Calculated properties

* Ca3NAs in Pnma: GGA-PBEsol m_e* 0.32 mₑ
* hexagonal Ti3Sn: DFT-LDA DOS within ~0.2 eV of E_F 1.041 states/eV per atom